DFT results

DFT-r2SCAN predicts that monoclinic Nd4SmTbTa2N8 (space group C2/m) has an enthalpy of formation of -1.54 eV per atom.

r2SCAN+rVV10 gives triclinic chromium molybdenum oxide CrMoO6 (space group P-1) a crystal density of 4.27 g/cm^3, a formation energy ΔEcp relative to the most competing phases of 63 meV per atom and an E_coh of 5.19 eV per atom.

r2SCAN+rVV10 predicts that monoclinic platinum indium antimonide PtIn32Sb31 (space group Cm) has a crystal density of 5.76 g/cm^3, a formation energy ΔEcp relative to the most competing phases of 36 meV per atom, an E_coh of 2.96 eV per atom and a density of states at the Fermi energy of 0.07 per eV per atom.

DFT-r2SCAN predicts that interstitial H in TaNbC2 (space group I41/amd) has a H–host binding energy for a single guest atom of -1.89 eV, a volume occupied by a single inserted H atom of 3.5 Å3 and a net spin moment change of the simulation cell after inserting one hydrogen atom of 0.00 μB.

DFT-r2SCAN gives tetragonal VSbO5 (space group P4_12_12) a crystal density of 3.86 g/cm^3, a formation energy ΔEcp relative to the most competing phases of -40 meV per atom and an E_coh of 5.05 eV per atom.

DFT-HSE06 gives tetragonal Hg2Cd2TeSe3 (space group P-4m2) a calculated Eg of 0.58 eV.

DFT-r2SCAN predicts that hexagonal indium gallium tungsten telluride InGaW6Te6 (space group P-6) has a magnetic moment of 0.00 μB per atom.

optB86b-vdW gives triclinic Sb18IF53 (space group P1) a crystal density of 4.55 g/cm^3 and a formation energy ΔEcp relative to the most competing phases of 17 meV per atom.

DFT-r2SCAN gives tetragonal strontium lanthanum oxide Sr29La2O32 (space group I4/mmm) a bulk modulus of 92 GPa.

DFT-r2SCAN predicts that orthorhombic samarium ruthenium germanide SmRuGe (space group Pnma) has a shear modulus μ of 51 GPa and a Young's modulus of 134 GPa.

r2SCAN+rVV10, against HSE06's band edges predicts that an interstitial H atom (H(i)) in trigonal lithium strontium tin telluride Li2Sr2Sn2Te5 (space group P-3m1) has a defect donor level below the conduction band edge of 0.76 eV, an acceptor transition level relative to the valence band maximum of 0.47 eV, a min(ET − EV, EC − ET) for the deepest defect level of 0.47 eV and a formation energy of H_i⁺ at the VBM of 1.19 eV.

r2SCAN+D4 predicts that the (001) surface of BiCu2SbS4 (space group Cm) has a surface energy of 0.32 J/m².

In the lab, LaS (Fm-3m) shows a formation enthalpy of -109 kcal/mol (298 K). r2SCAN+rVV10 predicts that rock-salt LaS (space group Fm-3m) has an enthalpy of formation of -2.47 eV per atom.

DFT-r2SCAN gives monoclinic zinc titanium oxide Zn2Ti3O8 (space group Pc) a shear modulus μ of 79.6 GPa and a Young's modulus of 208 GPa.

DFT-r2SCAN gives orthorhombic Al3AsS3 (space group Cmc2_1) a magnetic moment of 0.00 μB per atom.

an optimally tuned hybrid (PBE-based) gives monoclinic cesium silicide CsSi (space group C2/c) a tuned fraction of short-range exact exchange of 26.0 % and a WF spread Ω for the orbital used to tune the hybrid of 7.04 Å².